{"formula": "Nb2Ni", "sg": "Fmmm", "xc": "HISS", "DOS near EF (about ±0.2 eV) [states/eV per atom]": 0.590, "average electron speed at the Fermi level [10⁵ m/s]": 5.847}
{"formula": "orthorhombic Ru2LaSi", "sg": "Cmcm", "xc": "r2SCAN", "DOS near EF (about ±0.2 eV) [states/eV per atom]": 0.562}
{"formula": "tetragonal Cd3SeTe2", "sg": "I4/mmm", "case": "at a pressure of 3 GPa", "xc": "PBEsol", "DOS near EF (about ±0.2 eV) [states/eV per atom]": 0.356}
{"formula": "Cd2WMoN4", "sg": "P-6m2", "xc": "r2SCAN", "DOS near EF (about ±0.2 eV) [states/eV per atom]": 0.104}
{"formula": "SnV2Te4", "sg": "C2/m", "xc": "LDA", "DOS near EF (about ±0.2 eV) [states/eV per atom]": 0.579}
{"formula": "tetragonal Ni4Pt3Co", "sg": "P4/mmm", "xc": "MS-PBEl", "DOS near EF (about ±0.2 eV) [states/eV per atom]": 0.958, "spin polarisation in the vicinity of the Fermi level [%]": -56.68, "largest atomic spin magnetic moment [μ_B]": 2.029}
{"formula": "tetragonal AuNi5", "sg": "P4/mmm", "xc": "LDA", "DOS near EF (about ±0.2 eV) [states/eV per atom]": 1.628, "spin polarisation in the vicinity of the Fermi level [%]": -69.41, "largest atomic spin magnetic moment [μ_B]": 0.582}
{"formula": "tetragonal Al6ScMg", "sg": "P4/mmm", "case": "(001) biaxial strain, ε = -1%", "xc": "MS-B86bl", "DOS near EF (about ±0.2 eV) [states/eV per atom]": 0.375, "energy relative to the unstrained structure [meV per atom]": 1.990, "average in-plane stress (tensile positive) [GPa]": -1.837}